When Li2CaBr4 (space group #12) is calculated with r2SCAN+rVV10, the distance to the next valence band is 0.21 eV.

When ordered AlSb0.5As0.5 (space group #115) is calculated with r2SCAN+rVV10, the distance to the next valence band is 0.00 eV.

We ran r2SCAN on La3Mg2Ga (space group Cmmm) and found that its plasma frequency is 2.46 eV, its rms Fermi velocity is 2.66 ×10⁵ m/s, its resistivity times mean free path is 23.3 ×10⁻¹⁶ Ω m², its lowest plasma frequency is 1.96 eV, its highest plasma frequency is 2.73 eV and its resistivity times mean free path along best axis is 18.7 ×10⁻¹⁶ Ω m².

When Cs2HgGaI3 (space group #71) is calculated with r2SCAN+rVV10, the permittivity at 633 nm (ε1) is 3.3 and the permittivity at 633 nm (ε2) is 1.2.

We ran HSE06 on MgSnVF6 (space group #163) and found that its calculated least direct gap is 3.18 eV and its calculated band gap with spin-orbit coupling is 3.05 eV.

When Ca3FeAlHf2SiO12 (space group #122) is calculated with r2SCAN+U shifted to the HSE06 gap, the onset of direct absorption at 1 per μm is 4.60 eV, the calculated onset above band gap is 0.12 eV, the onset of direct absorption at 10 per μm is 5.16 eV, the direct absorption at 589 nm is 0.00 per μm and the efficiency of an ideal solar cell 0.5 μm thick by direct absorption is 0.0 %.

We ran r2SCAN+rVV10 on K2AuBr2Cl2 (space group Fmmm) and found that its quadrupole coupling size (Br) is 267 MHz, its highest NQR line (Br) is 133 MHz, its field gradient Vzz (Cl) is 16.4 ×10²¹ V/m², its field gradient's asymmetry (Cl) is 0.13, its quadrupole coupling size (Cl) is 32.3 MHz and its highest NQR line (Cl) is 16.2 MHz.

We ran r2SCAN on Ti2WGe2 (space group #127) and found that its field gradient Vzz (Ti) is -1.84 ×10²¹ V/m², its field gradient's asymmetry (Ti) is 0.55, its quadrupole coupling size (Ti) is 11.0 MHz, its highest NQR line (Ti) is 2.29 MHz, its field gradient Vzz (W) is 5.54 ×10²¹ V/m² and its field gradient's asymmetry (W) is 0.00.

When Ca2Sn2Bi (space group #127) is calculated with r2SCAN+rVV10, the mean Bader basin volume (Ca) is 15.8 Å³, the mean Bader basin volume (Sn) is 38.4 Å³ and the mean Bader basin volume (Bi) is 40.9 Å³.

We ran r2SCAN+U on Li2BaMnV2O8 (space group #147) and found that its hole mass (in the ab plane) is 12 m_e and its hole mass (along c) is 18 m_e.

We ran r2SCAN on LaRhC2 (space group #38) and found that its field gradient Vzz (La) is -6.00 ×10²¹ V/m², its field gradient's asymmetry (La) is 0.61, its quadrupole coupling size (La) is 29.9 MHz, its highest NQR line (La) is 6.15 MHz, its field gradient Vzz (Rh) is 23.0 ×10²¹ V/m² and its field gradient's asymmetry (Rh) is 0.04.

We ran r2SCAN on TiCo2Sn2 (space group #59) and found that its electrons per atom (filled shells, Sn 5p) is 2.9 and its band centre from the Fermi level (filled shells, Sn 5p) is -3.64 eV.

When Ni8Au (space group #139) is calculated with r2SCAN, the nearest neighbours (Ni–Ni) is 2.39 Å and the nearest neighbours (Ni–Au) is 2.58 Å.

When Tl3ScNp2Te6 (space group #12) is calculated with r2SCAN+rVV10, the formation energy is -1.03 eV per atom.

We ran r2SCAN on Na2PdIn2O6 (space group #12) and found that its electron mass (along [101]) is 2.3 m_e, its electron mass (along b) is 3.5 m_e and its electron mass (at 2° from [10−1]) is 11 m_e.

When K4PbPu3O12 (space group #148) is calculated with r2SCAN+U, the formation energy is -2.39 eV per atom.